{"formula": "α-CaF2", "case": "Ge in an interstitial position, in the energetically most favorable arrangement on its migration route", "xc": "r2SCAN", "remark": "depends on the cell's size; not checked against measurements", "lowest principal value of the elastic dipole (positive if it expands the crystal) (charge +2, Fermi level at the valence band top) [eV]": 12.5, "middle principal value of the elastic dipole (positive if it expands the crystal) (charge +2, Fermi level at the valence band top) [eV]": 12.5, "highest principal value of the elastic dipole (positive if it expands the crystal) (charge +2, Fermi level at the valence band top) [eV]": 13.5}
{"formula": "Si(111) whose top-layer Si atoms each carry one H", "case": "etch step Cl2(g) → Cl (on a further Si) + Cl (on a further Si), with the surface's Si-Si and Si-Si parted, and Si-H formed (the first reaction of Cl2 near the Si-Si back bond of (*Si)2SiCl2; once the site has reacted with 1 HCl), surface unit cell of 1.15 nm²", "xc": "HSE06-D3(BJ)//r2SCAN+rVV10", "remark": "not checked against measurements", "adsorption energy before reaction (negative if bound) [eV]": -0.27, "reaction energy (from the separated reactants to the product) [eV]": -0.97}
{"formula": "β-Si3N4(0001) with 6.0 NH2 and 6.0 NH per nm²", "case": "band of the O-C stretch of CH3 bonded to O (2 modes per cell) at the reacting site after the step N-H* + SiPh(OMe)3 → N-SiPh(OMe)2* + MeOH, 1.5 nm² cell", "xc": "PBEsol", "remark": "the product may have lower forms", "mean length of the stretching bonds [Å]": 1.420}
{"formula": "O dangling bond (backed by one Al) with added H near the interface of amorphous Al2O3 on monolayer MoS2", "case": "depth in a-Al2O3 = 0.3 Å, relative to interface 2", "xc": "r2SCAN+rVV10", "remark": "one site in one model; includes a wider rearrangement of the stack; a lower structure may be missing; not checked against measurements", "binding energy (positive if bound) relative to interstitial H 6.5 Å into the amorphous Al2O3 (Fermi level at mid-gap of monolayer MoS2) [eV]": 1.35}
{"formula": "wurtzite AlN", "sg": "P6_3mc, no. 186", "case": "Ca substitutional on Al complexed with a Zn substitutional on Al, charge +1, spin 3/2, about Cs symmetry, nucleus: Al with 4 N at 1.86 to 1.90 Å, 1.9 Å from the atom with the most spin, mean of 2 alike, the higher in isotropic coupling's size of 2 such", "xc": "HSE06", "remark": "a state with opposed spins is lower; the ground state is unsure", "quadrupole coupling eQVzz/h of ²⁷Al [MHz]": 6.18, "field-gradient asymmetry η": 0.68, "net spin on the atom (in its Voronoi cell) [electrons]": -0.005, "net s spin on the atom (in its PAW sphere) [electrons]": -0.003, "net p spin on the atom (in its PAW sphere) [electrons]": -0.006, "net d spin on the atom (in its PAW sphere) [electrons]": 0.003}
{"formula": "wurtzite GaN", "case": "Cu substitutional on Ga, charge -2, atom: Cu with 4 N at 2.03 to 2.08 Å, part of the defect", "xc": "r2SCAN", "Bader charge of Cu (ground state) [e]": 0.58}
{"formula": "amorphous SiO2 (4.1 OH/nm²)", "case": "etch step (*O)2SiF(OH) + HCl(g) → (*O)2SiClF + H2O(g) (HCl replacing OH), bonded neighbors of one Si in the initial state: F (1.59 Å), O (1.59 Å), O (1.61 Å), O (1.63 Å), lateral cell area 1.45 nm²", "xc": "transition-state theory on ωB97M-V//r2SCAN+rVV10", "remark": "r2SCAN+rVV10 missed its lab check on barriers; one patch of a glass that a learned potential made; one site of one small amorphous model; the reference surface relaxed to a lower form; the surface is metastable, as it has a lower form", "log10 of the rate constant of crossing the barrier in s⁻¹ (from the adsorbed state, 25 °C)": -3.9, "log10 of the rate constant of crossing the barrier in s⁻¹ (from the adsorbed state, 250 °C)": 2.9}
{"formula": "monoclinic HfO2", "sg": "P2_1/c, no. 14", "case": "In substitutional on Hf complexed with H in an interstitial position, total magnetic moment 1 μB for q = -1 and 0 μB for q = -2, metastable configuration at q = -1", "xc": "DD-r2SCAN + one-dimensional multiphonon theory with HSE06 coupling", "remark": "one charge is never the lowest (negative U); the pair isn't bound at some charges; the host also self-traps holes; other routes probably dominate; depends on where the coupling is taken; such values missed their lab check badly, and real capture can be far faster", "direct multiphonon capture cross-section at 300 K (hole capture at charge -2) [cm²]": 9.8e-19}
{"formula": "Ta(110) with 7.3 F per nm² on its terrace", "case": "etch step *TaF3 + *F → TaF4(g) (the Ta is an adatom, and takes F from the terrace), 1.23 nm² cell", "xc": "r2SCAN+rVV10", "zero-point correction to the activation barrier (from the start of the path) [eV]": 0.00}
{"formula": "amorphous phase of In-Ga-Zn-O with 2:1:3 cation stoichiometry", "case": "Zn atom (bonded to 4 O; 2.83 Å from the defect) at an O vacancy (charge +2; the missing O was bonded to 3 In and 1 Zn; nearest metals In at 2.3 Å, In at 2.3 Å, In at 2.4 Å, Zn at 2.8 Å and Zn at 3.3 Å)", "xc": "HSE06 on r2SCAN geometries", "remark": "such values missed their lab check; a learned potential made the glass", "quadrupole coupling C_Q of ⁶⁷Zn [MHz]": 27.7}
{"formula": "Pca2_1 HfO2 (100) slab in vacuum (6 cation layers)", "case": "Sc-doped in the outermost cation plane, 2 Hf replaced and 1 O removed per 1×2 cell of 51 Å², no adsorbates, polar axis c", "xc": "PBEsol on r2SCAN+rVV10 geometries", "remark": "the same calculation in r2SCAN+rVV10 missed its lab check; the doped film is only metastable with the dopants in the middle; includes a rearrangement of a face with the dopants in the middle", "segregation energy from the film's middle (negative if favorable) [eV per Sc]": -0.653}
{"formula": "α-Al2O3", "sg": "R-3c, no. 167", "case": "Ni in an interstitial position, charge +1, spin 1/2, about Ci symmetry, nucleus: Al with 6 O at 1.84 to 1.99 Å, 3.68 Å from the atom with the most spin, mean of 2 alike", "xc": "HSE06", "remark": "the sign means little, as η is near 1", "quadrupole coupling eQVzz/h of ²⁷Al [MHz]": 2.19, "field-gradient asymmetry η": 0.91}
{"formula": "missing O atom with 2 F atoms added, near the boundary of monoclinic HfO2(001) on amorphous SiO2", "case": "0.5 Å from interface 2 in m-HfO2", "xc": "HISS", "remark": "one site in one model; includes a wider rearrangement of the stack; not checked against measurements", "passivation reaction energy (negative if exothermic) exchanging atoms with F2 molecules (Fermi level at mid-gap of monoclinic HfO2) [eV]": -10.30, "passivation reaction energy (negative if exothermic) from 2 HF, releasing H2 (Fermi level at mid-gap of monoclinic HfO2) [eV]": -4.22}
{"formula": "Al0.75Sc0.25N with 4.17% of anion sites occupied by As, in the layered hexagonal form held flat", "case": "cell and ions relaxed to zero stress, single Al36Sc12N46As2 SQS cell", "xc": "HSE06 on r2SCAN+rVV10 geometries", "remark": "not checked against measurements", "energy relative to the wurtzite phase [meV per formula unit]": 206.1}
{"formula": "Ru(0001) with 4.0×10¹⁴ I/cm² on its terrace", "case": "etch step *RuI + *I → RuI2(g) (the Ru is an adatom, and takes I from the terrace), surface unit cell of 1.01 nm²", "xc": "r2SCAN+rVV10", "remark": "not checked against measurements", "reaction energy (to the adsorbed products, before desorption) [eV]": 0.19, "reaction energy (to the adsorbed product in its lowest form found) [eV]": -0.33}
{"formula": "bare monoclinic ZrO2(-111)", "case": "N atom (bonded to N and C, and to Zr of the surface) of intact adsorbed benzotriazole, coverage 0.75 per nm²", "xc": "r2SCAN+rVV10", "bond length N-N [Å]": 1.31, "bond length N-C [Å]": 1.37, "bond length N-Zr (to the surface) [Å]": 2.48, "height above the adsorbate-free surface's top heavy atom [Å]": 0.9}